DFT results

| Formula | Symmetry | Functional | Result |
|---|---|---|---|
| monoclinic Al9Si2O16(BO3) | Cm | r2SCAN meta-GGA | field gradient Vzz (B) 2.58 ×10²¹ V/m²; field gradient's asymmetry (B) 0.13; quadrupole coupling size (B) 2.53 MHz; highest NQR line (B) 1.27 MHz |
| monoclinic Ca2YNi4Ga2 | C2/m | r2SCAN meta-GGA | field gradient Vzz (Ga) 10.4 ×10²¹ V/m²; field gradient's asymmetry (Ga) 0.25; quadrupole coupling size (Ga) 43.1 MHz; highest NQR line (Ga) 21.7 MHz |
| hexagonal V4GeC2P | P-6m2 | r2SCAN meta-GGA | field gradient Vzz (P) -3.61 ×10²¹ V/m²; field gradient's asymmetry (P) 0.00 |
| orthorhombic LaVS3 | Pnma | r2SCAN meta-GGA | field gradient Vzz (La) -2.48 ×10²¹ V/m²; field gradient's asymmetry (La) 0.90; quadrupole coupling size (La) 12.3 MHz; highest NQR line (La) 2.41 MHz; field gradient Vzz (V) 1.29 ×10²¹ V/m²; field gradient's asymmetry (V) 0.90 |